Task: estimate the MS-B86bl result for the (1 0 0) surface of PbCs2F2Cl2 (I4/mmm) (thickness t = 4.9 Å) (remark: doubtful: it includes the strain energy of another functional's geometry).
Answer: surface energy 0.09 J/m²

Q: What does r2SCAN give for the (1 0 0) surface of In4GeS3 (I4/mmm) (thickness t = 11.2 Å)?
A: The surface energy is 0.33 J/m².

Q: What does r2SCAN+SOC give for the (1 1 0) surface of Al5Rh4Ta (P4/mmm) (thickness t = 6.2 Å) (remark: doubtful: it includes the strain energy of another functional's geometry)?
A: The surface energy is 2.14 J/m².

Task: estimate the HSE06 result for the (0 0 1) surface of Ra2GeO4 (I4/mmm) (thickness t = 13.3 Å).
Answer: surface energy 0.19 J/m²